Computed values

formula & symmetry & system & theory & result \\
\hline
CrAg2Cs2Te4 & No. 12 & - & PBEsol & net spin moment 0.30 Bohr magnetons per atom \\
AgNa2AsS4(100) surface & No. 82 & 10.5 Å film & TASK & E_vac − E_VBM 5.81 eV \\